formula & symmetry & functional & electronic dielectric constant used for the polaron calculation \\
\hline
LiGeBr3 & R3c & perturbation theory for the dielectric response (r2SCAN) & 4.16 \\
hexagonal LiBaP & P6_3/mmc, no. 194 & perturbation theory for the dielectric response (r2SCAN) & 7.47 \\
KScSeS & R3m & perturbation theory for the dielectric response (r2SCAN) & 5.52 \\